Simulation summary

[r2SCAN+U] FeMg4O5 in P-1, triclinic: energy above hull = 10 meV/atom, density = 4.08 g/cm³
[r²SCAN] Ga4CuNi2Y in R-3m, rhombohedral: permittivity at 633 nm (ε1) = -1.3, permittivity at 633 nm (ε2) = 11
[r²SCAN] CsBa2Cr2H11 in I4/mmm: field gradient Vzz (Cs) = 1.80 ×10²¹ V/m², field gradient's asymmetry (Cs) = 0.00, quadrupole coupling size (Cs) = 0.149 MHz, highest NQR line (Cs) = 0.032 MHz, field gradient Vzz (Ba) = 0.64 ×10²¹ V/m², field gradient's asymmetry (Ba) = 0.00
[r²SCAN] ZnV in P4/mmm, tetragonal: electrons per atom (filled shells, V 3d) = 4.2, band centre from the Fermi level (filled shells, V 3d) = -1.36 eV, electrons per atom (filled shells, Zn 3d) = 9.9, band centre from the Fermi level (filled shells, Zn 3d) = -7.18 eV
[r²SCAN] Ni3Ca2As4 in P4mm, tetragonal: nearest neighbours (Ni–As) = 2.35 Å, nearest neighbours (Ca–As) = 3.08 Å
[r²SCAN] TaSi in Immm, orthorhombic: states at Fermi level with spin-orbit coupling = 0.13 per eV per atom, cohesive energy with spin-orbit coupling = 6.58 eV/atom
[r²SCAN] RhSrSbO6 in P312, trigonal: bulk modulus = 101 GPa
[r2SCAN+rVV10] Ag4SbTe4 in C2/m, monoclinic: field gradient Vzz (Sb) = 2.66 ×10²¹ V/m², field gradient's asymmetry (Sb) = 0.73, quadrupole coupling size (Sb) = 35.0 MHz, highest NQR line (Sb) = 9.67 MHz
[r²SCAN] GaZn2Y3 in P4/mmm, tetragonal: nearest neighbours (Y–Zn) = 3.07 Å, nearest neighbours (Y–Ga) = 3.10 Å
[r2SCAN+U] FeP2TeO8 in P-1, triclinic: sizes of spin moments (with spin-orbit coupling, Fe) = 3.33 μB
[HSE06] GeTeSe in P1: theoretical band gap = 0.84 eV
[r2SCAN+U] SrNi2(PO4)2·2H2O in C2/m, monoclinic: gap slope with pressure = 27.9 meV/GPa, theoretical gap slope with log volume = -3.02 eV, theoretical least direct gap slope with log volume = -3.02 eV, log moment slope with log volume = -0.01, hydrostatic bulk modulus = 108 GPa